## Σ9 (221)[1-10] symmetric tilt grain boundary in CsCl-type RuAl doped with interstitial carbon, solute coverage of 1.25 nm⁻²
DFT (r2SCAN) results
remark: not checked against measurements
segregation energy from the same sort of site in bulk RuAl (negative if bound) (most stable site): -0.97 eV